Within scalar-relativistic CCSD(T), an isolated system of one neutral argon atom and one neutral nickel atom (lowest-energy state found, with respect to the isolated atoms) (remark: not checked against measurements) is found to have an interatomic potential at 0.5 Å of 968.4 eV, an interatomic potential at 0.6 Å of 528.5 eV, an interatomic potential at 0.7 Å of 288.0 eV, an interatomic potential at 0.8 Å of 165.3 eV, an interatomic potential at 0.9 Å of 100.1 eV and an interatomic potential at 1 Å of 63.23 eV.
an isolated system of one neutral arsenic atom and one neutral tellurium atom (lowest-energy state found, with respect to the isolated atoms) was studied in scalar-relativistic Hartree-Fock (remark: not checked against measurements), where its interatomic potential at 1.4 Å equals 39.06 eV, its interatomic potential at 1.5 Å equals 25.88 eV, its interatomic potential at 1.6 Å equals 16.72 eV, its interatomic potential at 1.8 Å equals 6.131 eV, its interatomic potential at 2 Å equals 1.522 eV and its interatomic potential at 2.2 Å equals -0.204 eV.